Formula  Space group  Theory  Tl RMS displacement per axis at 298 K [Å]  Sm RMS displacement per axis at 298 K [Å]  Se RMS displacement per axis at 298 K [Å]
TlSmSe2  R-3m  r2SCAN+rVV10  0.149  0.096  0.100